Calculated properties

rhombohedral CuAg₆ (R3̄), (112̄0) slab, 7.5 Å film by PBEsol -> WF 4.2 eV
orthorhombic Hf₃P (Cmcm), neutral H interstitial, 24-atom cell by PBEsol -> N(E) within ~0.4 eV of EF 0.649 states/eV per atom
CuSO4 (P-42c), N substituting for O, 1 in 16 by mBEEF (remark: doubtful: the cells may differ in a second way, such as a distortion that only some of them made, so their differences needn't come from the stated change) -> N(E) within ~0.4 eV of EF 0.037 states/eV per atom, spin polarisation of the electronic states near the Fermi level -37.55 %
tetragonal ZrMg₃ (P4/mmm), neutral Mg self-interstitial, 32-atom cell by r2SCAN -> N(E) within ~0.4 eV of EF 0.532 states/eV per atom
rhombohedral Zn₄Y₃Mg (R3̄m), Mn-on-Mg substitution, 1 in 4 by PBEsol -> ΔE_sub 1.4 eV
trigonal SnPbS₂ (P3̄m1), (101̄0) slab, 4.7 Å film by HISS -> computed band-gap energy 1.4 eV [expt.: bulk SnPbS2 (Pnma): optical gap = 1.05 eV]
monoclinic Cu₃AgCo₃ (Cm) by PBEsol+DMFT -> maximum long-time d-shell magnetic moment in the paramagnetic phase 0.960 Bohr magnetons, largest instantaneous d-shell magnetic moment 1.663 Bohr magnetons, effective mass enhancement 2.517
trigonal VSnInBr₆ (P312), Tl-on-In substitution, 1 in 6 by PBEsol -> computed widest band gap in the vicinity of the Fermi level 0.903 eV, computed gap between the highest occupied and lowest unoccupied levels 0.000 eV
orthorhombic MoZrO₄ (Cmmm), (100) slab, 13.4 Å film by r2SCAN -> ⟨dNN⟩ 1.982 angstrom, slab thickness d between the centres of the outermost atoms 12.87 angstrom, smallest interatomic separation 1.882 angstrom
monoclinic Al₈CaSr₃ (Cm), neutral Al vacancy (site 2 of 4), 36-atom cell by r2SCAN-L -> N(E) within ~0.4 eV of EF 0.495 states/eV per atom
monoclinic SnGe₅ (P2₁/m), (010) slab, 8.2 Å film, hydrogen-capped by vdW-DF2 -> E_vac − E_CBM 4.2 eV
LiLa2FeO6 (R-3), Br substituting for Fe, 1 in 4 by vdW-DF-C09 (remark: not the ground state) -> computed gap between the highest occupied and lowest unoccupied levels 0.196 eV